Computed values

Crystal, Space group, Theory, Result
Sc6Sb5Te, C2/m, r²SCAN+rVV10, unscreened plasma energy of free electrons 3.16 eV; lowest plasmon 15.90 eV; sunlight absorbed by an opaque piece 58 %; daylight through a 10 nm film 30 %; width of hyperbolic range 0.00 eV; mean interband ε2 from 800 to 2500 nm 9.4
TiHfN2, I41/amd, DFT-r2SCAN, unscreened plasma energy of free electrons 7.34 eV; least unscreened plasma energy over polarisations 6.18 eV; lowest plasmon 15.71 eV; plasmonic quality −ε1/ε2 at 633 nm 4.5; sunlight absorbed by an opaque piece 22 %; daylight through a 10 nm film 70 %
Pt3RhTi, C2/m, DFT-r2SCAN, unscreened plasma energy of free electrons 3.22 eV; least unscreened plasma energy over polarisations 2.96 eV; sunlight absorbed by an opaque piece 34 %; daylight through a 10 nm film 10 %; width of hyperbolic range 0.00 eV; mean interband ε2 from 800 to 2500 nm 61
Y2Au3Zn4Ga, P-4m2, DFT-r2SCAN, unscreened plasma energy of free electrons 5.79 eV; least unscreened plasma energy over polarisations 4.43 eV; lowest plasmon 11.95 eV; plasmonic quality −ε1/ε2 at 633 nm 1.1; sunlight absorbed by an opaque piece 30 %; daylight through a 10 nm film 43 %
CoMgP, P4/nmm, DFT-r2SCAN, unscreened plasma energy of free electrons 3.48 eV; least unscreened plasma energy over polarisations 2.21 eV; lowest plasmon 19.40 eV; sunlight absorbed by an opaque piece 52 %; daylight through a 10 nm film 43 %; width of hyperbolic range 0.00 eV
Zn5Ca, Cmcm, DFT-r2SCAN, unscreened plasma energy of free electrons 4.73 eV; least unscreened plasma energy over polarisations 4.35 eV; lowest plasmon 11.33 eV; plasmonic quality −ε1/ε2 at 633 nm 0.04; sunlight absorbed by an opaque piece 35 %; daylight through a 10 nm film 16 %
BaAg2BS4, I-42m, DFT-r2SCAN, unscreened plasma energy of free electrons 2.27 eV; least unscreened plasma energy over polarisations 2.20 eV; lowest plasmon 14.57 eV; sunlight absorbed by an opaque piece 75 %; daylight through a 10 nm film 91 %; width of hyperbolic range 0.00 eV
SnCo2Fe4Si, P-4m2, DFT-r2SCAN, unscreened plasma energy of free electrons 5.52 eV; least unscreened plasma energy over polarisations 5.31 eV; lowest plasmon 20.05 eV; plasmonic quality −ε1/ε2 at 633 nm 0.16; sunlight absorbed by an opaque piece 40 %; daylight through a 10 nm film 23 %
InAg2SrGe, Imm2, DFT-r2SCAN, unscreened plasma energy of free electrons 4.56 eV; least unscreened plasma energy over polarisations 3.67 eV; lowest plasmon 11.03 eV; sunlight absorbed by an opaque piece 47 %; daylight through a 10 nm film 21 %; width of hyperbolic range 0.11 eV
YTi2CoIr, I4mm, DFT-r2SCAN, unscreened plasma energy of free electrons 3.15 eV; least unscreened plasma energy over polarisations 3.06 eV; lowest plasmon 12.93 eV; sunlight absorbed by an opaque piece 46 %; daylight through a 10 nm film 25 %; width of hyperbolic range 0.00 eV
Sc4Ir2Cu3, P-3m1, DFT-r2SCAN, unscreened plasma energy of free electrons 3.16 eV; least unscreened plasma energy over polarisations 3.06 eV; lowest plasmon 12.89 eV; plasmonic quality −ε1/ε2 at 633 nm 0.19; sunlight absorbed by an opaque piece 43 %; daylight through a 10 nm film 31 %
ThHfCo2H6, R-3m, DFT-r2SCAN, unscreened plasma energy of free electrons 2.34 eV; least unscreened plasma energy over polarisations 2.15 eV; lowest plasmon 15.46 eV; sunlight absorbed by an opaque piece 63 %; daylight through a 10 nm film 38 %; width of hyperbolic range 0.00 eV